Calculations on the cleavage of the Ge–Si bond by HF in water for the GeH₂F-SiH₃ cluster model of SiGe (adduct-free direct pathway, 1 M etchant, 3 added explicit waters) with r2SCAN-D4/SMD//B3LYP-D4 (remark: this method missed its lab check) yield a Gibbs free energy of the reactant complex relative to the separated reactants at 25 °C of 19.8 kJ mol⁻¹, a ΔG(TS) vs. isolated reactants at 25 °C (Ge–F formation, Ge–Si scission, 3 H transfers) of 151.6 kJ mol⁻¹ and a Gibbs free energy of the product complex relative to the separated reactants at 25 °C of -1.1 kJ mol⁻¹.

Calculations on a single Ru atom adsorbed at the B step edge (triangular microfacet) of Au(111) with transition-state theory on r2SCAN+rVV10 (remark: this method missed its lab check on barriers; the adatom is metastable, as it's lower once it enters or rearranges the surface; the prefactor is assumed, and may be tenfold off; only a scale, as the barrier is under 3 kT) yield a frequency per pathway of exchange descent at the step edge at 25 °C of 6.2e+11 s⁻¹, a frequency per pathway of exchange descent at the step edge at 100 °C of 8e+11 s⁻¹, a frequency per pathway of exchange descent at the step edge at 250 °C of 1.1e+12 s⁻¹ and a frequency per pathway of exchange descent at the step edge at 400 °C of 1.3e+12 s⁻¹.

With HSE06, we obtain for tetragonal (P42/nmc) HfO2 with Gd on 12.5% of the cation sites and F on 6.25% of the anion sites (stress-free, one quasi-random Hf28Gd4O60F4 cell) (remark: not checked against measurements; the tetragonal cell is distorted, and is tetragonal only on average; 4f levels left out) a calculated energy band gap (counting any defect levels) of 6.17 eV.

With HSE06, we obtain for P on Si's site near the interface of Si4O5N2 on Si(001) (3.5 Å into the Si from interface 1) (remark: one site in one model; shallow levels aren't counted) a Fermi-level-independent charge state within the band gap of Si of 1 e.

With HSE06 on r2SCAN geometries, we obtain for an O atom (bonded to 1 In and 3 Zn; 2.95 Å from the defect) at interstitial H (charge -1; as a hydroxyl; nearest metals Zn at 2.3 Å, Zn at 2.4 Å, Zn at 2.4 Å, In at 2.7 Å and Zn at 2.8 Å) in amorphous InZnO_x (In/Zn = 1/3) (remark: such values missed their lab check; a learned potential made the glass; it may ionize in a larger cell; metals trap two of the electrons, and in HSE06 such forms are almost never as stable as charge +1; includes a lasting rearrangement of the glass; the sign means little, as η is near 1) a C_Q(¹⁷O) of -2.68 MHz.

Calculations on an In atom (bonded to 5 O; 2.54 Å from the defect) at interstitial H (charge +1; as a hydroxyl; nearest metals In at 2.5 Å, In at 2.7 Å, In at 2.9 Å, In at 3.2 Å and In at 3.3 Å) in amorphous In-Ga oxide (In:Ga = 3:1) with r2SCAN (remark: not checked against measurements; a learned potential made the glass; without the cell's charged background, about 0.2 eV higher per unit of positive charge; with the core hole its sign may differ) yield an initial-state In 1s binding energy relative to the average for indium in the defect-free film of 0.61 eV and an initial-state ΔBE(In 1s) vs. the same atom without the defect of 0.23 eV.

With binary-encounter-Bethe (BEB) theory on G0W0 levels//ωB97X-D3(BJ), we obtain for gaseous Mo(NMe2)2 (name: bis(dimethylamido)molybdenum) (remark: not checked against measurements) a maximum total EI cross section of 24.8 Å² and an electron impact energy at maximum σ_ion of 70 eV.

Calculations on vapor-phase SiF₂ insertion into a bond of SiCl(CH₃)₃ producing CH₃SiCl(CH₃)SiF₂CH₃ with CCSD(T)//ωB97X-D3(BJ) (remark: the same calculation in ωB97M-V missed its lab check on activation energies) yield a ΔH‡(298 K) relative to separated reactants on the singlet surface of 151.5 kJ mol⁻¹.

Calculations on the recoil ejection of AlF2 from the surface of AlN(0001) with an F to top-Al ratio of 3:4 (outward-normal kick to the whole AlF₂ group incl. shared ligands, 3 Al-N and 2 F-Al bonds to the surface, Al 1.69 Å below the highest atom, 1.00 nm² cell, 0 K, one trajectory, 18.94 eV recoil) with r2SCAN molecular dynamics yield an out-of-plane translational kinetic energy of the AlF₂ group at time 7.31 fs of 16.28 eV, an out-of-plane translational kinetic energy of the AlF₂ group at time 15.2 fs of 12.08 eV, an out-of-plane translational kinetic energy of the AlF₂ group at time 23.63 fs of 8.94 eV, an out-of-plane translational kinetic energy of the AlF₂ group at time 35.3 fs of 6.56 eV, an out-of-plane translational kinetic energy of the AlF₂ group at time 47.17 fs of 5.00 eV and an out-of-plane translational kinetic energy of the AlF₂ group at time 60.28 fs of 3.47 eV.

Calculations on H₃PO₄-mediated hydrolytic cleavage of the Si–Si bond of the silicon model cluster SiF₃-SiH₃ in water (associative attack at 1 molar etchant, with 3 more water molecules included explicitly) with LC-ωPBE-D3(BJ)/SMD//B3LYP-D4 (remark: this method missed its lab check) yield an activation free energy at 25 °C (largest rise from the reactants or any earlier minimum) of 130.4 kJ mol⁻¹ and a per-bond log10 TST rate (rate in s⁻¹) for 1 M etchant at T = 25 °C of -10.1.

With harmonic transition-state theory on r2SCAN+rVV10//rev-vdW-DF2, we obtain for the bond-breaking step CH₃OH* → CH₂OH* + hydrogen adatom on iridium (211) with a preadsorbed CO density of 9.1 nm⁻² (slab cell with a surface area of 1.09 nm²) (remark: the same calculation in rev-vdW-DF2 missed its lab check on clean surfaces' barriers) a log10 of the forward rate constant in s⁻¹ at 200 °C of 4.2, a log10 of the forward rate constant in s⁻¹ at 300 °C of 5.6, a log10 of the forward rate constant in s⁻¹ at 400 °C of 6.6 and a log₁₀ of the reaction probability per gas-surface collision at 300 °C, without blocking by the layer of -3.9.

Calculations on monoclinic (P21/c) Hf0.5Zr0.5O2 with La on 6.25% of the cation sites and Ta on 6.25% of the cation sites (clamped to the polar phase's (001) plane at +2% biaxial strain, in its own lowest orientation, one quasi-random Hf14Zr14La2Ta2O64 cell) with r2SCAN (remark: not checked against measurements) yield an energy referenced to the polar Pca21 film of -67.4 meV per formula unit.